Simulation summary

formula, symmetry, method, N(E) within ~0.2 eV of EF [states/eV per atom]
6R-TaS2, R3m, vdW-DF-cx, 0.564
rhombohedral TaV2C2, R-3m, GGA-PBEsol, 0.529